DFT results

We ran HSE on Ta2VAlN2 in P4/nmm and found that its volume is 11.7 Å³/atom.